Computed values

Mg₃Al₁₄O₂₄ (Cm) by DFT (r2SCAN) -> bulk modulus B 201 GPa
CTAS (Ca₃Al₃TaSi₂O₁₄) by hybrid DFT (HSE06) -> computed minimum direct band gap 6.52 eV
CaMg₈Hg₃Se₁₂ (P1) by HSEsol -> computed E_gap with SO coupling 2.27 eV, theoretical density 4.56 g cm⁻³, energy above the convex hull of competing phases 58 meV atom⁻¹
Cu₃Mo₂O₉ (P1̄) by hybrid DFT (HSE06) -> computed band-gap energy 3.58 eV
Rb3PdNb4(PO4)8 (P1) by hybrid DFT (HSE06) -> theoretical density 3.14 g cm⁻³, energy above the convex hull of competing phases 19 meV atom⁻¹
SnSiO₃ (P2/c), Sb_Sn center by the study of a defect in HSE06 (with r²SCAN's lattice and size correction) -> EC − ED (HSE06) 0.79 eV, defect acceptor charge transition level (CTL) relative to EV from the HSE06 hybrid functional 2.68 eV, distance of the deepest charge transition level from the closer band edge, calculated with HSE06 0.79 eV
Gd₂CF₂ (P3̄m1) by DFT (r2SCAN) -> bulk modulus B 119 GPa
Al (Fm-3m) by DFT (r2SCAN) -> theoretical density 2.82 g cm⁻³, energy above the convex hull of competing phases 1 meV atom⁻¹, atomisation energy per atom 3.59 eV per atom, density of states at the Fermi level 0.37 per eV per atom; vs experiment: density = 2.71 g/cm³ (fcc), cohesive energy = 329.7 kJ/mol (A1 (fcc), enthalpy of atomisation)
MgB₂C₂(010) surface (Pnnm) by r²SCAN+rVV10 -> E_surf 1.69 J/m^2
Hf₂Cu₂In (P4₂/mnm) by r²SCAN+rVV10 (remark: the magnetic order is undecided) -> maximum on-site magnetic moment 0.10 Bohr magnetons, volume magnetization μ0M 0.05 T, spin polarization ratio at the Fermi energy (absolute value) 28 %, energy change from FM to the most stable non-FM ordering 2 meV per magnetic atom
SrMgAg₅ (I4̄m2) by DFT (r2SCAN) -> bulk modulus B 66 GPa
Sc₈RePt₂ (C2/m) by DFT (r2SCAN) -> cell volume per atom 20.7 Å^3/atom
Ni₁₈MnO₂₀(103) surface (I4/mmm) by r²SCAN+U (remark: may be polar) -> E_surf 2.69 J/m^2
Ti2Ni3Si (P63/mmc) by DFT (r2SCAN) -> average energy of a set of vacancies 1.95 eV
AgZn2InTe4 (I-42m) by r²SCAN+rVV10 -> hole effective mass in the heaviest direction 0.54 mₑ, VB1–VB2 splitting at the VBM 0.00 eV, minimum VB1–VB2 splitting over states near the VBM 0.00 eV, energy separation between the VBM and the opposite-spin valence band edge 0.00 eV
Ru₂TiSi(110) surface (Fm3̄m) by DFT (r2SCAN) -> ΔE_H* (r2SCAN) -0.84 eV, energy of adsorption of OH (r²SCAN meta-GGA) -1.191 eV, E_ads(H) − E_ads(OH) (r²SCAN) 0.35 eV